First-principles data

When Ba2CoAl (R3m) is calculated with PBEsol+DMFT, the calculated band gap is 0.00 eV. When BaLaCuS2Se (Cmcm) (+1.5% biaxial strain in the (100) plane) is calculated with BLYP, the calculated band gap is 1.31 eV.